{"compound": "TiIr7", "space_group": "Fm-3m", "system": "+2% biaxial strain in the (001) plane", "method": "PET-OMat-S (machine-learned potential)", "lowest q = 0 optical phonon frequency ν_opt (minus sign if imaginary) [cm^-1]": 83.48}
{"compound": "HgZnS2", "space_group": "Cm", "method": "DFT-HSE06", "lowest q = 0 optical phonon frequency ν_opt (minus sign if imaginary) [cm^-1]": 27.96}